Within r²SCAN+SOC, a neutral vacancy on the Ag sublattice in Ba2SrAg2 intermetallic (P4/mbm) (30-atom supercell, elemental reference states) (remark: doubtful: it includes the strain energy of another functional's geometry) is found to have a formation energy of 0.76 eV.
A neutral vacancy on the Sb sublattice (site 2 of 8) in InGa5Al2Sb8 (indium gallium aluminum antimonide) (P1) (32-atom supercell, elemental reference states) was studied in r²SCAN, where its formation energy equals 2.65 eV.